[r²SCAN with a full core hole] amorphous In-Ga mixed oxide with a molar In-to-Ga ratio of 1:1, O atom (neighbours In at 2.03 Å (which has 5 O), In at 2.09 Å (6 O), In at 2.12 Å (5 O)), quenched structure 5, no defects, broadening of 1 eV, energy axis shifted so the ZnO peak matches experiment (remark: such values missed their lab check; a learned potential made the glass): 5th peak energy in O K-XANES (of 5 peaks) = 546.6 eV
[r²SCAN with half a core hole] amorphous In-Ga mixed oxide with a molar In-to-Ga ratio of 3:1, O atom (neighbours In at 2.17 Å (which has 5 O), In at 2.19 Å (5 O), In at 2.26 Å (4 O), In at 2.32 Å (5 O); 2.41 Å from the defect) at an O vacancy (charge 0; the missing O was bonded to 3 In; nearest metals In at 1.6 Å, In at 1.8 Å, In at 2.3 Å, Ga at 3.6 Å and In at 3.8 Å), broadening of 1 eV, energy axis shifted so the ZnO peak matches experiment (remark: such values missed their lab check; a learned potential made the glass): 5th peak energy in O K-XANES (of 5 peaks) = 545.2 eV
[LAK with a full core hole on r²SCAN geometries] amorphous In-Zn mixed oxide with a molar In-to-Zn ratio of 5:1, O atom (neighbours In at 2.08 Å (which has 6 O), In at 2.22 Å (6 O), Zn at 2.25 Å (5 O), In at 2.27 Å (6 O)), quenched structure 2, no defects, broadening of 1 eV, energy axis shifted so the ZnO peak matches experiment (remark: such values missed their lab check; a learned potential made the glass): 5th peak energy in O K-XANES (of 5 peaks) = 543.7 eV